{"compound": "H/Ir(100) adlayer system with atomic H", "system": "lateral cell area: 1.19 nm²", "method": "rev-vdW-DF2", "eΦ at an adsorbate coverage of 15.9 per nm² [eV]": 5.54, "q_Bader per adsorbate (average, 15.9 nm⁻²) [e]": -0.11, "eΦ at an adsorbate coverage of 21.0 per nm² [eV]": 5.18, "q_Bader per adsorbate (average, 21.0 nm⁻²) [e]": -0.08, "eΦ at an adsorbate coverage of 23.5 per nm² [eV]": 4.95, "q_Bader per adsorbate (average, 23.5 nm⁻²) [e]": -0.07}
{"compound": "O-covered Nb(110) at a coverage of 9.8 O atoms/nm², starting from the clean surface", "system": "A = 0.92 nm² per surface cell", "method": "r2SCAN+rVV10", "remark": "this method missed its lab check on level shifts", "work function [eV]": 4.67, "change in work function from the unmodified surface [eV]": -0.02}
{"compound": "Al3Ir", "space_group": "No. 194", "system": "freestanding 0.45-nm-diameter nanowire oriented along the [0001] direction, modeled as a periodic Al6Ir2 cell of 8 atoms", "method": "PBEsol on rescaled r2SCAN geometries", "remark": "this method missed its lab check on elements' work functions; partly reconstructed from the ideal cut; run without spin, though it may be magnetic", "work function [eV]": 4.16}
{"compound": "Al3Ti", "space_group": "I4/mmm", "system": "free-standing 1.33 nm diameter [110] nanowire, D022 structure, 48 atoms per repeat, as Al36Ti12", "method": "r2SCAN", "remark": "this method missed its lab check on elements' work functions; magnetic here, unlike the bulk, perhaps spuriously", "work function [eV]": 4.10}
{"compound": "TaN", "space_group": "No. 187", "system": "freestanding (0001) thin film (t = 0.72 nm), 5 atomic planes, Ta termination on each side, ordered H adsorption on the top surface at 6.7 atoms nm⁻²", "method": "RPBE on rescaled r2SCAN geometries", "remark": "this method missed its lab check on elements' work functions", "(Φ_top + Φ_bottom)/2 [eV]": 4.81}
{"compound": "F-covered Cu(100) at a coverage of 3.9 F atoms/nm², starting from the clean surface", "system": "A = 1.01 nm² per surface cell", "method": "r2SCAN+rVV10", "remark": "this method missed its lab check on level shifts", "work function [eV]": 5.71, "change in work function from the unmodified surface [eV]": 1.11}
{"compound": "ScAl", "space_group": "No. 221", "system": "freestanding 0.45-nm-diameter nanowire oriented along the [110] direction, modeled as a periodic Al2Sc2 cell of 4 atoms", "method": "PBEsol on rescaled r2SCAN geometries", "remark": "this method missed its lab check on elements' work functions; counted from a Fermi level inside its gap", "work function [eV]": 3.42}
{"compound": "a rearranged form of bare C54-TiSi2(001), after adsorbing 15.3 F per nm²", "system": "1.57 nm² cell", "method": "r2SCAN+rVV10", "remark": "a rebuilt layer, which a real surface needn't reach", "work function [eV]": 5.53, "change in work function from the unmodified surface [eV]": 1.02}
{"compound": "HfSi2", "space_group": "No. 63", "system": "freestanding (001) thin film (t = 0.55 nm), thickness of 3 atomic planes", "method": "PBEsol on rescaled r2SCAN geometries", "remark": "this method missed its lab check on elements' work functions", "work function [eV]": 4.40}
{"compound": "an adlayer of CH3 on Al-terminated D023-ZrAl3(110)", "system": "1.47 nm² cell", "method": "rev-vdW-DF2", "eΦ at an adsorbate coverage of 0.7 per nm² [eV]": 4.30, "q_Bader per adsorbate (average, 0.7 nm⁻²) [e]": -0.72, "eΦ at an adsorbate coverage of 2.7 per nm² [eV]": 4.52, "q_Bader per adsorbate (average, 2.7 nm⁻²) [e]": -0.71, "eΦ at an adsorbate coverage of 4.1 per nm² [eV]": 4.54, "q_Bader per adsorbate (average, 4.1 nm⁻²) [e]": -0.73}
{"compound": "F-covered Rh(111) at a coverage of 12.1 F atoms/nm², starting from the clean surface", "system": "A = 0.75 nm² per surface cell", "method": "rev-vdW-DF2//r2SCAN+rVV10", "remark": "a rebuilt layer, which a real surface needn't reach; r2SCAN+rVV10 missed its lab check on level shifts; r2SCAN+rVV10's magnetism here may be an artefact", "work function [eV]": 6.72, "change in work function from the unmodified surface [eV]": 1.28}
{"compound": "Cu2Al3", "space_group": "P-3m1", "system": "free-standing 2.99 nm thick (0001) film, 30 atomic layers, both faces Al-terminated and cut 0.95 Å above the next Cu layer", "method": "PBEsol on rescaled r2SCAN geometries", "remark": "this method missed its lab check on elements' work functions; run without spin, though it may be magnetic", "work function [eV]": 4.31}
{"compound": "Re", "space_group": "No. 194", "system": "freestanding (0001) thin film (t = 0.89 nm), thickness of 4 atomic planes", "method": "r2SCAN", "remark": "this method missed its lab check on elements' work functions", "work function [eV]": 5.09}
{"compound": "HfN", "space_group": "No. 225", "system": "freestanding 0.76-nm-diameter nanowire oriented along the [100] direction, modeled as a periodic Hf9N9 cell of 18 atoms", "method": "r2SCAN", "remark": "this method missed its lab check on elements' work functions", "work function [eV]": 2.56}
{"compound": "Nb3Al", "space_group": "Pm-3n", "system": "free-standing 0.45 nm diameter [111] nanowire, 8 atoms per repeat, as Al2Nb6", "method": "PBEsol on rescaled r2SCAN geometries", "remark": "this method missed its lab check on elements' work functions; partly reconstructed from the ideal cut", "work function [eV]": 3.63}
{"compound": "I-covered Al(100) at a coverage of 12.6 I atoms/nm², starting from the clean surface", "system": "A = 1.27 nm² per surface cell", "method": "rev-vdW-DF2//r2SCAN+rVV10", "remark": "a lower structure may exist; a rebuilt layer, which a real surface needn't reach; r2SCAN+rVV10 missed its lab check on level shifts", "work function [eV]": 5.38, "change in work function from the unmodified surface [eV]": 0.94}
{"compound": "initially bare Pd(111), after adsorbing 7.6 F per nm²", "system": "0.79 nm² cell", "method": "r2SCAN+rVV10", "remark": "a rebuilt layer, which a real surface needn't reach; its electronic state is in doubt; r2SCAN+rVV10's magnetism here may be an artefact; this method missed its lab check on level shifts", "work function [eV]": 6.64, "change in work function from the unmodified surface [eV]": 1.38}